Within DD-RSH-CAM, substitutional K on the Al site (K_Al) in cubic aluminum antimonide (AlSb) (space group No. 216) (remark: this charge state isn't settled) is found to have a distance from the K atom to its nearest neighbour, Sb (charge +1) of 3.14 Å and a displacement of the K atom from the lattice site (charge +1) of 1.44 Å.